Computed values

CH$_{2}$NCl$_{5}$ (P2$_{1}$/m) by r2SCAN+D4 => ΔE$_{f}$ -0.3 eV per atom
SrEu(CO$_{3}$)$_{2}$ (R3m) by r2SCAN meta-GGA (remark: the magnetic order is undecided) => net spin moment 0.7 μ_B/atom
cinnabar-type HgTe by r2SCAN+rVV10 => net spin moment 0.0 μ_B/atom
NaBiBe$_{4}$N$_{4}$ (I422) by r2SCAN meta-GGA => crystal density 4.98 g/cm3, E$_{hull}$ (compound itself excluded from the hull) 315 meV atom⁻¹, cohesive energy (E$_{coh}$) 4.35 eV per atom